| Crystal | Symmetry | Theory | Result |
|---|---|---|---|
| cubic MgAlF6 | No. 225 | DFT (r2SCAN) | average Bader volume per Mg atom 4.4 Å3; average Bader volume per Al atom 2.9 Å3; average Bader volume per F atom 15.2 Å3 |
| trigonal K3BrCl2 | No. 164 | r2SCAN+SOC | r2SCAN+SOC band gap 5.17 eV |
| tetragonal Ba2Zn4In3Sn | No. 115 | DFT (r2SCAN) | ρλ figure of merit along the worst transport axis 33.9 ×10⁻¹⁶ Ω m² |
| monoclinic Ca4O(PO4)2 | No. 4 | DFT (r2SCAN) | elastic stiffness C46 1.5 GPa |
| monoclinic Ag2Cu3F8 | No. 12 | DFT (r2SCAN) | bulk modulus K 42 GPa |
| rhombohedral YSc2Cu2Ga2 | No. 166 | DFT (r2SCAN) | CIELAB lightness L* 76; redness (a*) -3; CIELAB b* 10; metric chroma C*_ab 10 |
| monoclinic Sr5CaO6 | No. 12 | DFT (r2SCAN) | average volume per atom 17 Å³ per atom |
| C17H10Br2F2N6 | P21/m | r2SCAN+rVV10 | average volume per atom 11 Å³ per atom |
| monoclinic Ho3NSe3 | No. 15 | DFT (r2SCAN) | principal EFG component V_zz at the N site 0.73 ×10²¹ V/m²; nitrogen electric field gradient (EFG) asymmetry parameter 0.92; absolute value of eQV_zz/h at the nitrogen nucleus 0.359 MHz; N NQR frequency ν_NQR (highest line) 0.352 MHz |
| BaCa2Al | P4mm | DFT (r2SCAN) | Ca–Al nearest-neighbor distance 3.21 angstrom; Ba–Al nearest-neighbor distance 3.60 angstrom; closest Ca–Ca contact distance 3.90 angstrom |
| rhombohedral KLiHg2Cl6 | No. 148 | r2SCAN+rVV10 | average K Bader charge 0.88 e; average Li Bader charge 0.91 e; average Hg Bader charge 0.94 e; average Cl Bader charge -0.61 e |
| synchysite CaCe(CO3)2F | - | r2SCAN+U shifted to the HSE06 gap | photon energy hν at the 1 per micron onset of direct absorption 5.65 eV; computed optical absorption onset relative to E_g 0.94 eV; photon energy hν at the 10 per micron onset of direct absorption 8.00 eV; optical absorption coefficient for vertical transitions at a wavelength of 589 nm 0.00 per μm; ideal solar conversion efficiency of a 0.5 micron thick PV cell without phonon-assisted absorption 0.0 % |